Simulation summary

Q: What does rev-vdW-DF2 give for the reaction SiCl2N(C(CH3)(NCH(CH3)2))(CH(CH3)2)* → iPr-amd* + SiCl2* on Ni/Si-terminated NiSi(010) (axes b < a < c) (iPr-amd: N,N'-diisopropylacetamidinate) (remark: the surface itself rearranges)?
A: The N-Si bond length in the transition state (breaking bond) is 2.12 angstrom, the ν‡ (magnitude of the imaginary frequency, fixed slab) is 24 cm-1, the net adsorbate charge at the transition state from Bader analysis is -0.52 e and the ZPE(TS) − ZPE(reactant state) is 0.03 eV.